1. PdNi2In (I-4m2): WC DOS within ~0.2 eV of EF 1.258 states/eV per atom, average electron speed at the Fermi level 2.126 10⁵ m/s
2. Sn2Si4C3Ge3 (Pmm2), ε_biax = +1% in the (010) plane: DFT-r2SCAN unit-cell edge length a 3.688 Å, length of lattice vector b 11.01 Å, lattice constant c 5.168 Å, ρ 4.776 g cm⁻³, mean NN distance 2.124 Å, shortest Sn–neighbor distance in the first coordination shell 2.249 Å
3. HfFe5 (F-43m): DFT-PBEsol magnetization M 1.7 μ_B/atom
4. PdIrNi2Ge2 (P-6m2): RPA@r²SCAN formation energy -0.2 eV/atom